Computed values

PdCr2V3 (space group P4/mmm, tetragonal); r2SCAN; spectral position of the reflectivity minimum 580 nm; reflectance at the dip 53 %
Mg5Ni9P7 (space group P-6); r2SCAN; spectral position of the reflectivity minimum 480 nm; reflectance at the dip 35 %